DFT results

When Rb2SnBi2 (Ibam) is calculated with r2SCAN+rVV10, the cell volume per atom is 44.7 Å³ per atom.
When IrRu (#187) is calculated with r2SCAN, the net spin moment is 0.00 μB per atom.
When Al2NaTe4Tl (#97) is calculated with r2SCAN+rVV10, the total (electronic + ionic) dielectric constant is 19.5.
When Sb8O11 (Imm2) is calculated with r2SCAN, the calculated Kane energy at the minimum direct band gap is 0.10 eV.
We ran HSE06 on Li2CaPbF6 (Fm-3m) and found that its E_f is -3.04 eV atom⁻¹.
When zinc-blende CdTe (F-43m) is calculated with r2SCAN, the crystallographic density Dx is 5.65 g/cc, the E_compound − E_competing phases is -333 meV/atom and the cohesive energy is 2.24 eV atom⁻¹. In experiments on it, the density is 5.85 g/cm³ (cubic) and the cohesive energy is 2.08 eV per atom (β, 298 K).
We ran r2SCAN on PdRhTi4 (#65) and found that its electrical resistivity of a square nanowire 8 nm wide at 300 K (r2SCAN) is 28.6 μΩ·cm.
When OII-HfO2 is calculated with r2SCAN, the total (electronic + ionic) dielectric constant is 26.3. In experiments on HfO2 (phase not stated), the static permittivity is 25 (gate dielectric).
When PPoZr2 (#166) is calculated with PBEsol, the resistivity ρ at 300 K is 30.1 μΩ·cm.
We ran r2SCAN+rVV10 on Br3NaSn (#161) and found that its calculated electronic band gap is 2.67 eV.
We ran r2SCAN, averaged at 300 K on AgS2Y (#227) and found that its mean hole effective mass mh* is 0.683 m_e.
We ran r2SCAN on AgLi2Pb (#216) and found that its E_f is -0.30 eV atom⁻¹.
We ran r2SCAN+rVV10 on infinite-layer CaCuO2 and found that its E_f is -2.06 eV atom⁻¹.
We ran r2SCAN on CaCdPt (#189) and found that its net spin moment is 0.00 μB per atom.
When CuZr3 (#123) is calculated with LDA, the cell volume per atom is 18.9 Å³ per atom.
When CdO3Zr (#148) is calculated with r2SCAN+rVV10, the electron effective mass is 0.56 m_e.